DFT results

## ZrW<sub>3</sub>O<sub>8</sub> (Cm)
r²SCAN results
mean distance from the W site to its first shell of neighbours: 2.023 Å

## Ca<sub>3</sub>MgW<sub>4</sub>O<sub>16</sub> (C2)
r²SCAN results
mean distance from the W site to its first shell of neighbours: 1.885 Å

## SnWSSe<sub>3</sub> (Pm)
r2SCAN+rVV10 results
mean distance from the W site to its first shell of neighbours: 2.259 Å